* monoclinic K2Cd2O3 (P2_1/c), electron carriers: r2SCAN + spin-orbit coupling Seebeck coefficient at 300 K (doping 1e+18 per cm³) -317 μV/K, Seebeck coefficient at 300 K (doping 1e+19 per cm³) -139 μV/K, Seebeck coefficient at 300 K (doping 1e+20 per cm³) -39 μV/K
* cubic Mg4Se3S (Pm-3m), electron carriers: r2SCAN + spin-orbit coupling highest power factor over relaxation time (with a coefficient of at least 100 microvolt per K, 300 K) 2.9 ×10¹⁰ W/(m K² s), highest power factor over relaxation time (with a coefficient of at least 100 microvolt per K, 600 K) 17 ×10¹⁰ W/(m K² s)
* monoclinic La3YSc4O12 (Pm): DFT-r2SCAN (remark: signs depend on the cell's orientation) piezoelectric strain coefficient (d11) -1.7 pC/N, piezoelectric strain coefficient (d12) -0.1 pC/N, piezoelectric strain coefficient (d13) 1.2 pC/N, piezoelectric strain coefficient (d15) -0.9 pC/N, piezoelectric strain coefficient (d24) -2.9 pC/N, piezoelectric strain coefficient (d26) -3.3 pC/N
* ErNiBC (P4/nmm), holes: r2SCAN + spin-orbit coupling (remark: The undoped crystal's own electrons and holes change the coefficient by 10 μV/K or more up to 10²¹ per cm³ at 300 K, up to 10²¹ at 600 K and up to 10²¹ at 900 K, and the second set's often at heavier doping and lower temperature too. Those values, of which some even have their sign reversed, hang on the overlap, and on giving electrons and holes the same relaxation time. r2SCAN can close a real gap) Seebeck coefficient at 300 K (doping 1e+18 per cm³) -2 μV/K, Seebeck coefficient at 300 K (doping 1e+19 per cm³) -2 μV/K, Seebeck coefficient at 300 K (doping 1e+20 per cm³) -3 μV/K, Seebeck coefficient at 300 K (doping 1e+21 per cm³) -4 μV/K
* Mg2In2Te5 (P-3m1): r2SCAN+rVV10 and r2SCAN strongest infrared line 189 cm-1, strongest infrared line's intensity 1249 km/mol, total infrared intensity 2332 km/mol, highest polar longitudinal frequency 235 cm-1
* tetragonal Na5Nd4Ge4O16F (I-4): DFT-r2SCAN (remark: signs depend on the cell's orientation) second-harmonic coefficient (d31) -0.32 pm/V, second-harmonic coefficient (d14) 0.03 pm/V
* BiScO3 (C2/c), electrons: HSE06 + spin-orbit coupling Seebeck coefficient at 900 K (doping 1e+18 per cm³) -582 μV/K, Seebeck coefficient at 900 K (doping 1e+19 per cm³) -385 μV/K, Seebeck coefficient at 900 K (doping 1e+20 per cm³) -199 μV/K, Seebeck coefficient at 900 K (doping 1e+21 per cm³) -80 μV/K
* hexagonal BaAgAs (P6_3/mmc), electron carriers: HSE06 + spin-orbit coupling highest power factor over relaxation time (300 K) 20 ×10¹⁰ W/(m K² s), highest power factor over relaxation time (600 K) 58 ×10¹⁰ W/(m K² s), highest power factor over relaxation time (900 K) 97 ×10¹⁰ W/(m K² s)